Simulation summary

| crystal | case | method | length of the newly formed Ga–F bond in the product [Å] |
|---|---|---|---|
| hydroxylated β-Ga₂O₃(010) with 5.8 μ1-OH and 5.8 μ-OH per nm² | etch step *Ga + *OH + HF(g) + HF(g) → *Ga-F + HF(g) + H2O(g) (HF turning OH into H2O, with a second HF as the proton's relay), cell area 1.37 nm² | r2SCAN+rVV10 | 1.85 |